Computed values

amorphous In-Ga-Zn oxide (In:Ga:Zn = 1:3:2), O atom (bonded to 1 In, 2 Ga and 1 Zn; 3.97 Å from the defect) at interstitial H (charge -1; as a hydroxyl; nearest metals Zn at 2.4 Å, Ga at 2.4 Å, In at 2.7 Å, Zn at 2.8 Å and Zn at 2.8 Å) by LAK on r²SCAN geometries (remark: such values missed their lab check; a learned potential made the glass; metals trap two of the electrons, and in HSE06 such forms are almost never as stable as charge +1) → C_Q(¹⁷O) -1.93 MHz
a-GaZnO (Ga:Zn = 5:1), O atom (bonded to 2 Ga and 1 Zn; 2.82 Å from the defect) at an O vacancy with one H 2.2 Å away (charge -1; as H on metal; the missing O was bonded to 2 Ga and 1 Zn; the metals nearest to the vacant site are Ga at 1.4 Å, Ga at 1.6 Å, Zn at 2.4 Å, Ga at 2.7 Å and Zn at 3.1 Å) by HSE06 on r²SCAN geometries (remark: such values missed their lab check; a learned potential made the glass; metals trap two of the electrons) → C_Q(¹⁷O) 5.47 MHz
amorphous In-Ga-Zn-O (In:Ga:Zn = 1:3:6), O atom (bonded to 1 In, 1 Ga and 1 Zn at 1.82 to 2.06 Å) (the 2nd highest in coupling of 3 such), sample 7, generated by quenching, no defect introduced by r²SCAN with semicore states (remark: such values missed their lab check; a learned potential made the glass) → C_Q(¹⁷O) 5.41 MHz
a-InZnO (In:Zn = 1:3), O atom (bonded to 1 In and 3 Zn; 3.11 Å from the defect) at interstitial H (charge -1; as H on metal; nearest metals In at 1.8 Å, Zn at 2.5 Å, Zn at 2.6 Å, Zn at 2.7 Å and Zn at 3.2 Å) by r2SCAN meta-GGA (remark: such values missed their lab check; a learned potential made the glass; usually not the lowest form at this charge) → C_Q(¹⁷O) -1.80 MHz, EFG asymmetry parameter η 0.74
amorphous In-Ga-Zn-O (In:Ga:Zn = 3:2:1), O atom (bonded to 2 In and 2 Ga; 2.57 Å from the defect) at an O vacancy holding one H (charge -1; as H on metal; the missing O was bonded to 1 In, 2 Ga and 1 Zn; nearest metals Ga at 1.8 Å, Ga at 2.2 Å, In at 2.5 Å, Ga at 3.0 Å and Zn at 3.2 Å) by HSE06 on r²SCAN geometries (remark: such values missed their lab check; a learned potential made the glass; it may ionize in a larger cell; metals trap two of the electrons, and in HSE06 such forms are almost never as stable as charge +1; includes a lasting rearrangement of the glass) → C_Q(¹⁷O) 3.55 MHz
a-InGaO (In:Ga = 1:1), O atom (bonded to 1 In and 2 Ga; 3.61 Å from the defect) at interstitial H (charge -1; as a hydroxyl; nearest metals Ga at 2.3 Å, Ga at 2.6 Å, In at 2.6 Å, Ga at 2.6 Å and In at 2.7 Å) by r2SCAN meta-GGA (remark: such values missed their lab check; a learned potential made the glass; metals trap two of the electrons, and in HSE06 such forms are almost never as stable as charge +1; includes a lasting rearrangement of the glass) → C_Q(¹⁷O) 4.25 MHz, EFG asymmetry parameter η 0.41
a-InGaO (In:Ga = 3:1), O atom (bonded to 4 In; 3.96 Å from the defect) at interstitial H (charge +1; as a hydroxyl; nearest metals Ga at 2.5 Å, In at 2.6 Å, In at 2.9 Å, In at 3.0 Å and In at 3.1 Å) by LAK on r²SCAN geometries (remark: such values missed their lab check; a learned potential made the glass) → C_Q(¹⁷O) 2.33 MHz
amorphous In-Ga-Zn-O (In:Ga:Zn = 10:1:1), O atom (bonded to 4 In; 3.58 Å from the defect) at interstitial H (charge +1; as a hydroxyl; nearest metals In at 2.8 Å, In at 2.9 Å, In at 2.9 Å, In at 3.0 Å and In at 3.0 Å) by r2SCAN meta-GGA (remark: such values missed their lab check; a learned potential made the glass; includes a lasting rearrangement of the glass) → C_Q(¹⁷O) 2.33 MHz, EFG asymmetry parameter η 0.58
a-InGaO (In:Ga = 1:2), O atom (bonded to 1 In and 2 Ga at 1.84 to 2.20 Å), sample 7, generated by quenching, no defect introduced by LAK on r²SCAN geometries (remark: such values missed their lab check; a learned potential made the glass) → C_Q(¹⁷O) -4.08 MHz
amorphous In-Ga-Zn-O (In:Ga:Zn = 2:3:1), O atom (bonded to 2 In and 1 Ga at 1.79 to 2.11 Å), sample 8, generated by quenching, no defect introduced by r²SCAN with semicore states (remark: such values missed their lab check; a learned potential made the glass) → C_Q(¹⁷O) 5.69 MHz
a-InGaO (In:Ga = 2:1), O atom (bonded to 2 In and 1 Ga; 1.49 Å from the defect) at interstitial H (charge +1; as a hydroxyl; nearest metals Ga at 2.4 Å, Ga at 2.4 Å, Ga at 2.4 Å, In at 2.8 Å and In at 2.9 Å) by LAK on r²SCAN geometries (remark: such values missed their lab check; a learned potential made the glass; the sign means little, as η is near 1) → C_Q(¹⁷O) -2.27 MHz
a-InZnO (In:Zn = 1:2), O atom (bonded to 1 In and 3 Zn; 3.47 Å from the defect) at an O vacancy (charge +2; the missing O was bonded to 1 In and 3 Zn; nearest metals Zn at 1.8 Å, In at 2.5 Å, Zn at 2.5 Å, Zn at 2.6 Å and In at 3.3 Å) by HSE06 on r²SCAN geometries (remark: such values missed their lab check; a learned potential made the glass; includes a lasting rearrangement of the glass) → C_Q(¹⁷O) 1.02 MHz
amorphous In-Ga-Zn-O (In:Ga:Zn = 3:1:1), O atom (bonded to 2 In and 1 Ga; to 3 In and 1 Ga without the defect; 3.06 Å from the defect) at an O vacancy (charge 0; the missing O was bonded to 1 In and 2 Ga; nearest metals In at 1.4 Å, Ga at 1.8 Å, Ga at 2.3 Å, In at 3.5 Å and In at 3.5 Å) by r2SCAN meta-GGA (remark: such values missed their lab check; a learned potential made the glass; it may ionize in a larger cell) → C_Q(¹⁷O) 3.99 MHz, EFG asymmetry parameter η 0.64
amorphous In-Ga-Zn-O (In:Ga:Zn = 1:1:2), O atom (bonded to 3 In and 1 Zn; 3.49 Å from the defect) at an O vacancy (charge +2; the missing O was bonded to 1 In and 2 Ga; nearest metals Ga at 1.8 Å, In at 2.4 Å, Ga at 2.7 Å, Ga at 3.2 Å and In at 3.6 Å) by r2SCAN meta-GGA (remark: such values missed their lab check; a learned potential made the glass) → C_Q(¹⁷O) 1.77 MHz, EFG asymmetry parameter η 0.31
a-InZnO (In:Zn = 1:5), O atom (bonded to 4 Zn; 3.68 Å from the defect) at interstitial H (charge +1; as a hydroxyl; nearest metals Zn at 2.2 Å, Zn at 2.4 Å, Zn at 2.5 Å, Zn at 2.6 Å and Zn at 3.0 Å) by HSE06 on r²SCAN geometries (remark: such values missed their lab check; a learned potential made the glass; includes a lasting rearrangement of the glass) → C_Q(¹⁷O) 4.33 MHz
Ga2O3 (amorphous), O atom (bonded to 3 Ga; 2.71 Å from the defect) (the lower in coupling of 2 such) at interstitial H (charge -1; as H on metal; nearest metals Ga at 1.6 Å, Ga at 2.3 Å, Ga at 3.0 Å, Ga at 3.1 Å and Ga at 3.2 Å) by LAK on r²SCAN geometries (remark: such values missed their lab check; a learned potential made the glass; usually not the lowest form at this charge) → C_Q(¹⁷O) 4.57 MHz
a-InGaO (In:Ga = 1:5), O atom (bonded to 1 In and 2 Ga; 3.51 Å from the defect) at interstitial H (charge -1; as H on metal; nearest metals Ga at 1.6 Å, Ga at 2.9 Å, In at 3.4 Å, In at 3.4 Å and Ga at 3.5 Å) by HSE06 on r²SCAN geometries (remark: such values missed their lab check; a learned potential made the glass; usually not the lowest form at this charge) → C_Q(¹⁷O) 5.53 MHz
amorphous In-Ga-Zn-O (In:Ga:Zn = 1:4:1), O atom (bonded to 3 Ga; 2.53 Å from the defect) at an O vacancy holding two H (charge +2; as one H on metal and a hydroxyl; the missing O was bonded to 2 Ga and 1 Zn; nearest metals Ga at 1.9 Å, Ga at 2.2 Å, Zn at 2.6 Å, Ga at 3.0 Å and Ga at 3.6 Å) by HSE06 on r²SCAN geometries (remark: such values missed their lab check; a learned potential made the glass) → C_Q(¹⁷O) 6.22 MHz
amorphous In-Ga-Zn-O (In:Ga:Zn = 1:2:1), O atom (bonded to 3 Ga; 3.13 Å from the defect) at an O vacancy (charge 0; the missing O was bonded to 1 In, 1 Ga and 1 Zn; nearest metals In at 1.3 Å, Ga at 1.7 Å, Zn at 3.2 Å, In at 3.4 Å and Zn at 3.5 Å) by LAK on r²SCAN geometries (remark: such values missed their lab check; a learned potential made the glass; includes a lasting rearrangement of the glass) → C_Q(¹⁷O) 5.08 MHz
a-InZnO (In:Zn = 1:1), O atom (bonded to 1 In and 3 Zn; 3.04 Å from the defect) at an O vacancy (charge +2; the missing O was bonded to 2 In and 2 Zn; nearest metals Zn at 2.1 Å, Zn at 2.2 Å, In at 2.3 Å, In at 2.8 Å and In at 3.3 Å) by r2SCAN meta-GGA (remark: such values missed their lab check; a learned potential made the glass) → C_Q(¹⁷O) -2.73 MHz, EFG asymmetry parameter η 0.72
a-GaZnO (Ga:Zn = 2:1), O atom (bonded to 3 Ga; 2.46 Å from the defect) at an O vacancy (charge 0; the missing O was bonded to 2 Ga and 1 Zn; nearest metals Zn at 1.5 Å, Ga at 1.6 Å, Ga at 1.8 Å, Ga at 3.1 Å and Ga at 3.3 Å) by r2SCAN meta-GGA (remark: such values missed their lab check; a learned potential made the glass) → C_Q(¹⁷O) -2.75 MHz, EFG asymmetry parameter η 0.68
amorphous In-Ga-Zn-O (In:Ga:Zn = 2:1:2), O atom (bonded to 1 Ga and 2 Zn; to 1 In, 1 Ga and 2 Zn without the defect; 1.64 Å from the defect) at interstitial H (charge +1; as a hydroxyl; nearest metals Ga at 2.5 Å, Ga at 2.5 Å, Zn at 2.6 Å, In at 2.7 Å and In at 2.7 Å) by r2SCAN meta-GGA (remark: such values missed their lab check; a learned potential made the glass; includes a lasting rearrangement of the glass) → C_Q(¹⁷O) -4.24 MHz, EFG asymmetry parameter η 0.83
amorphous In-Ga-Zn oxide (In:Ga:Zn = 2:1:3), O atom (bonded to 1 In, 2 Ga and 1 Zn at 1.87 to 2.57 Å), defect-free, quenched sample 6 by r²SCAN with semicore states (remark: such values missed their lab check; a learned potential made the glass) → C_Q(¹⁷O) 3.26 MHz
amorphous In-Ga-Zn-O (In:Ga:Zn = 4:1:1), O atom (bonded to 2 In and 1 Ga; 3.09 Å from the defect) at an O vacancy (charge +2; the missing O was bonded to 2 In and 1 Zn; nearest metals In at 2.3 Å, Zn at 2.4 Å, In at 2.6 Å, Zn at 2.9 Å and In at 3.1 Å) by r2SCAN meta-GGA (remark: such values missed their lab check; a learned potential made the glass) → C_Q(¹⁷O) 4.85 MHz, EFG asymmetry parameter η 0.56
amorphous Ga-Zn oxide (Ga:Zn = 1:1), O atom (bonded to 2 Ga and 1 Zn; to 2 Ga and 2 Zn without the defect; 3.47 Å from the defect) at interstitial H (charge +1; as a hydroxyl; nearest metals Ga at 2.4 Å, Zn at 2.6 Å, Zn at 2.9 Å, Ga at 3.2 Å and Zn at 3.2 Å) by LAK on r²SCAN geometries (remark: such values missed their lab check; a learned potential made the glass; includes a lasting rearrangement of the glass) → C_Q(¹⁷O) 4.40 MHz
a-InZnO (In:Zn = 5:1), O atom (bonded to 4 In at 2.07 to 2.41 Å), sample 5, generated by quenching, no defect introduced by r²SCAN with semicore states (remark: such values missed their lab check; a learned potential made the glass; the sign means little, as η is near 1) → C_Q(¹⁷O) 2.69 MHz
a-GaZnO (Ga:Zn = 1:2), O atom (bonded to 2 Ga and 1 Zn; 3.63 Å from the defect) at interstitial H (charge -1; as a hydroxyl; nearest metals Zn at 2.3 Å, Zn at 2.4 Å, Zn at 2.4 Å, Zn at 2.7 Å and Ga at 2.9 Å) by r2SCAN meta-GGA (remark: such values missed their lab check; a learned potential made the glass; it may ionize in a larger cell; metals trap two of the electrons, and in HSE06 such forms are almost never as stable as charge +1; includes a lasting rearrangement of the glass) → C_Q(¹⁷O) 5.11 MHz, EFG asymmetry parameter η 0.50
amorphous In-Ga-Zn oxide (In:Ga:Zn = 3:1:2), O atom (bonded to 1 In and 2 Ga; 3.16 Å from the defect) at an O vacancy holding two H (charge 0; as two H on metals; the missing O was bonded to 1 In and 2 Zn; nearest metals Zn at 2.0 Å, In at 2.0 Å, Zn at 2.3 Å, In at 3.2 Å and Ga at 3.5 Å) by HSE06 on r²SCAN geometries (remark: such values missed their lab check; a learned potential made the glass) → C_Q(¹⁷O) 5.40 MHz
a-InGaZnO4 model prepared by cooling at 270 K/ps, O atom (bonded to 1 In and 2 Ga; 3.68 Å from the defect) at an O vacancy with one H 2.1 Å away (charge -1; as H on metal; the missing O was bonded to 1 Ga and 3 Zn; the metals nearest to the vacant site are Ga at 1.7 Å, Zn at 1.8 Å, Zn at 2.0 Å, Zn at 2.6 Å and Zn at 2.7 Å) by LAK on r²SCAN geometries (remark: such values missed their lab check; a learned potential made the glass; it may ionize in a larger cell; metals trap two of the electrons, and in HSE06 such forms are almost never as stable as charge +1; includes a lasting rearrangement of the glass) → C_Q(¹⁷O) 4.15 MHz
amorphous In-Ga-Zn-O (In:Ga:Zn = 1:1:4), O atom (bonded to 1 In and 3 Zn; 2.91 Å from the defect) at an O vacancy with one H 4.2 Å away (charge -1; as H on metal; the missing O was bonded to 4 Zn; the metals nearest to the vacant site are Zn at 1.5 Å, Zn at 1.7 Å, In at 2.1 Å, Zn at 2.7 Å and Zn at 3.3 Å) by HSE06 on r²SCAN geometries (remark: such values missed their lab check; a learned potential made the glass; it may ionize in a larger cell; metals trap two of the electrons, and in HSE06 such forms are almost never as stable as charge +1; the sign means little, as η is near 1) → C_Q(¹⁷O) 2.94 MHz
amorphous In-Ga-Zn-O (In:Ga:Zn = 2:1:1), O atom (bonded to 3 Ga; 3.37 Å from the defect) at an O vacancy with one H 2.9 Å away (charge -1; as H on metal; the missing O was bonded to 2 In, 1 Ga and 1 Zn; the metals nearest to the vacant site are Ga at 1.6 Å, In at 1.9 Å, Zn at 2.3 Å, In at 2.3 Å and Zn at 3.0 Å) by HSE06 on r²SCAN geometries (remark: such values missed their lab check; a learned potential made the glass; it may ionize in a larger cell; metals trap two of the electrons, and in HSE06 such forms are almost never as stable as charge +1) → C_Q(¹⁷O) 4.45 MHz
a-GaZnO (Ga:Zn = 1:5), O atom (bonded to 1 Ga and 3 Zn; 3.22 Å from the defect) at an O vacancy holding one H (charge +1; as H on metal; the missing O was bonded to 4 Zn; nearest metals Zn at 1.9 Å, Zn at 2.0 Å, Zn at 2.0 Å, Zn at 2.4 Å and Zn at 3.1 Å) by HSE06 on r²SCAN geometries (remark: such values missed their lab check; a learned potential made the glass) → C_Q(¹⁷O) 3.40 MHz